DFT results

Calculations on Si on the vanadium site in ScVO2(SeO3)2 (space group P21/c, No. 14) with r2SCAN with HSE06 band edges yield a (0/1+) charge transition level above the VBM of 1.07 eV, a (0/1+) charge transition level below the CBM of 2.88 eV, a (1-/0) charge transition level above the VBM of 1.93 eV and a (1-/0) charge transition level below the CBM of 2.03 eV.
Calculations on W vacancy in La6WO12 (space group R-3) with hybrid DFT (HSE06) yield a (3-/2-) charge transition level above the VBM of 2.02 eV and a (3-/2-) charge transition level below the CBM of 2.55 eV.
Calculations on Li on the Zn site in SrZn2O3 (space group Immm, No. 71) with r2SCAN with HSE06 band edges (remark: further charges may be stable) yield a (1-/1+) charge transition level above the VBM of 0.09 eV and a (1-/1+) charge transition level below the CBM of 2.89 eV.
With hybrid DFT (HSE06), we obtain for F on the O site in Ta9VO25 (space group I-4, No. 82) (Wyckoff position 8g (0.18, 0.78, 0.01)) (remark: further charges may be stable) a (0/1+) charge transition level above the VBM of 3.10 eV and a (0/1+) charge transition level below the CBM of 0.95 eV.
Calculations on Cl on the O site in orthorhombic Y2W3O12 (8d: 0.16, 0.14, 0.21) with r2SCAN with HSE06 band edges yield a (0/1+) charge transition level above the VBM of 4.16 eV, a (0/1+) charge transition level below the CBM of 1.99 eV, a (1-/0) charge transition level above the VBM of 5.25 eV and a (1-/0) charge transition level below the CBM of 0.90 eV.
With r2SCAN with HSE06 band edges, we obtain for As at an interstitial site in 4H-SiC (remark: further charges may be stable) a (0/1+) charge transition level above the VBM of 1.90 eV and a (0/1+) charge transition level below the CBM of 1.25 eV.
With DD-RSH-CAM, we obtain for S on the O site in SrSeO3 (space group P21/c, No. 14) (4e (0.35, -0.06, 0.77)) a (0/4+) charge transition level above the VBM of 1.65 eV and a (0/4+) charge transition level below the CBM of 5.97 eV.
With r2SCAN with HSE06 band edges, we obtain for Si on the Al site in Sr6Y2Al4O15 (space group C2, No. 5) (4c site (0.01, 0.5, 0.23)) a (1-/1+) charge transition level above the VBM of 5.23 eV and a (1-/1+) charge transition level below the CBM of 0.49 eV.
Calculations on a Si-on-Zn antisite in Zn2Si2AsP3 (space group C2, No. 5) with r2SCAN with HSE06 band edges yield a (1+/2+) charge transition level above the VBM of 1.25 eV, a (1+/2+) charge transition level below the CBM of 0.64 eV, a (0/1+) charge transition level above the VBM of 1.67 eV and a (0/1+) charge transition level below the CBM of 0.23 eV.
Calculations on a S-on-Zn antisite in MgZnS2 (space group P-4m2, No. 115) with r2SCAN with HSE06 band edges yield a (1+/2+) charge transition level above the VBM of 0.40 eV, a (1+/2+) charge transition level below the CBM of 3.41 eV, a (0/1+) charge transition level above the VBM of 0.90 eV, a (0/1+) charge transition level below the CBM of 2.91 eV, a (1-/0) charge transition level above the VBM of 2.19 eV and a (1-/0) charge transition level below the CBM of 1.62 eV.
With r2SCAN+rVV10 with HSE06 band edges, we obtain for a vacancy on the Ag sublattice in Ag2Al2Te3S (space group C2, No. 5) a (1-/0) charge transition level above the VBM of 0.07 eV and a (1-/0) charge transition level below the CBM of 2.09 eV.
With r2SCAN+rVV10 with HSE06 band edges, we obtain for a Cd interstitial in Cd3ZnTe4 (space group I-42m, No. 121) (remark: further charges may be stable) a (1+/2+) charge transition level above the VBM of 1.19 eV, a (1+/2+) charge transition level below the CBM of 0.52 eV, a (0/1+) charge transition level above the VBM of 1.36 eV and a (0/1+) charge transition level below the CBM of 0.35 eV.
Calculations on Nb on the Hf site in BaHf2O5 (space group C2/m, No. 12) (Wyck. 4i, x/a = 0.46, y/b = 0, z/c = 0.29) with hybrid DFT (HSE06) (remark: further charges may be stable) yield a (0/1+) charge transition level above the VBM of 3.64 eV, a (0/1+) charge transition level below the CBM of 1.47 eV, a (1-/0) charge transition level above the VBM of 4.51 eV and a (1-/0) charge transition level below the CBM of 0.60 eV.
With DD-RSH-CAM, we obtain for H at an interstitial site in KCaF3 (space group Pnma, No. 62) a (1-/1+) charge transition level above the VBM of 9.47 eV and a (1-/1+) charge transition level below the CBM of 3.85 eV.
Calculations on Mn on the Mg site in tilasite (CaMg(AsO4)F) with hybrid DFT (HSE06) yield a (1+/2+) charge transition level above the VBM of 1.15 eV, a (1+/2+) charge transition level below the CBM of 5.17 eV, a (0/1+) charge transition level above the VBM of 2.69 eV and a (0/1+) charge transition level below the CBM of 3.62 eV.
Calculations on S on O's site in BaTe2O6 (space group Cmcm) (site 4c at 0 0.73 0.25) with r2SCAN with HSE06 band edges (remark: further charges may be stable) yield a (0/1+) charge transition level above the VBM of 1.02 eV and a (0/1+) charge transition level below the CBM of 2.31 eV.
Calculations on S on O's site next to Sn on Si's site in alpha-quartz SiO2 (space group P3221) with hybrid DFT (HSE06) (remark: S_O–Sn_Si(+3) may not be converged) yield a (1+/3+) charge transition level above the VBM of 1.07 eV and a (1+/3+) charge transition level below the CBM of 6.72 eV.
Calculations on Li on the Ca site in CaAl2O4 (space group P21/c, No. 14) (4e (0.47, 0.24, 0.15)) with r2SCAN with HSE06 band edges yield a (1-/0) charge transition level above the VBM of 1.27 eV and a (1-/0) charge transition level below the CBM of 4.99 eV.
With r2SCAN with HSE06 band edges, we obtain for La on the Ca site in Sr4CaO5 (space group I4/m, No. 87) (remark: further charges may be stable) a (0/1+) charge transition level above the VBM of 4.87 eV and a (0/1+) charge transition level below the CBM of 0.02 eV.
Calculations on In on the Cd site in HgCd2Se3 (space group Cc, No. 9) (site 4a: 0.5 0.08 0.5) with r2SCAN+rVV10 with HSE06 band edges yield a (0/1+) charge transition level above the VBM of 0.93 eV and a (0/1+) charge transition level below the CBM of 0.01 eV.
With DFT (r2SCAN), we obtain for N on O's site next to Zr on La's site in hexagonal La2O3 (space group P-3m1) (remark: the host may rearrange around N_O–Zr_La(+6); N_O–Zr_La(+6) may not be converged; the host may rearrange around N_O–Zr_La(+5); N_O–Zr_La(+5) may not be converged) a (5+/6+) charge transition level above the VBM of 0.27 eV.
Calculations on Mn on Be's site in SrBe2N2 (space group I4/mcm) with hybrid DFT (HSE06) yield a (1+/2+) charge transition level above the VBM of 0.77 eV, a (1+/2+) charge transition level below the CBM of 2.30 eV, a (0/1+) charge transition level above the VBM of 1.67 eV, a (0/1+) charge transition level below the CBM of 1.40 eV, a (1-/0) charge transition level above the VBM of 2.83 eV and a (1-/0) charge transition level below the CBM of 0.24 eV.
With hybrid DFT (HSE06), we obtain for a S-on-Hg antisite in HgBeS2 (space group I-42d, No. 122) a (0/1+) charge transition level above the VBM of 0.51 eV, a (0/1+) charge transition level below the CBM of 1.98 eV, a (1-/0) charge transition level above the VBM of 1.83 eV, a (1-/0) charge transition level below the CBM of 0.66 eV, a (2-/1-) charge transition level above the VBM of 1.97 eV and a (2-/1-) charge transition level below the CBM of 0.52 eV.
Calculations on a vacancy on the Sr sublattice in BaSr2O3 (space group P-3m1, No. 164) with r2SCAN with HSE06 band edges (remark: further charges may be stable) yield a (2-/1-) charge transition level above the VBM of 1.27 eV and a (2-/1-) charge transition level below the CBM of 2.88 eV.